Calculated properties

According to PBE, Nb2LiCsO6 (R3) (remark: doubtful) has an electron effective mass of 2.23 m_e.
Experimentally, unstrained TiO2 (anatase, I41/amd) has an electron mass of 1 m_e (smallest effective mass, slightly oxygen-deficient). According to revPBE, TiO2 (Fm-3m) (on the lattice of ZrO2) has an electron effective mass of 0.97 m_e.